First-principles data

* fluorinated monoclinic ZrO2(-111), with 18.0 F per nm², reaction Zr* + PMe3(g) → Zr(PMe3)* at a top Zr atom (originally bonded to 6 F; already out on the surface, 6.4 Å from its lattice site), in a rebuilt form of the surface, 1.33 nm² cell: HSE06-D3(BJ)//r2SCAN+rVV10 (remark: not checked against measurements; a state may be metastable; the surface has many rebuilt forms, and lower ones may exist; the surface is metastable, as it has a lower form) reaction energy of the ligand's uptake -1.74 eV
* alpha-AlF3 (01-12), 6-fold coordinated site, reaction Al(CH3)* + F* + CH4(g) → Al(CH3)2* + HF(g) at a top Al atom (originally bonded to 6 F), 1.92 nm² cell: HSE06-D3(BJ)//r2SCAN+rVV10 (remark: not checked against measurements) reaction energy of the ligand's uptake 2.95 eV